Q: What does r2SCAN+rVV10 give for Cu3Ni2S12 [P2/m] (remark: the magnetic order is undecided)?
A: The net spin moment is 0.1 μ_B/atom.

Q: What does PBE give for NdHfN2 [Fd-3m] (remark: 4f moments left out)?
A: The net spin moment is 0.0 μ_B/atom.

Task: estimate the r2SCAN+U result for ferrous molybdate (FeMoO4) [P2/c].
Answer: net spin moment 0.0 μ_B/atom

Task: estimate the PBE result for Sc2As [P4/nmm].
Answer: net spin moment 0.0 μ_B/atom

Q: What does r2SCAN+U give for CrV4O6 [C2/m] (remark: the magnetic order is undecided)?
A: The net spin moment is 0.0 μ_B/atom.

Q: What does HSE06 give for Gd4C2H2Se [R-3m]?
A: The net spin moment is 0.0 μ_B/atom.

Task: estimate the r2SCAN+rVV10 result for SrCaS2 [P4/nmm].
Answer: net spin moment 0.0 μ_B/atom

Task: estimate the r2SCANh result for NaSrTaS4 [I-4].
Answer: net spin moment 0.0 μ_B/atom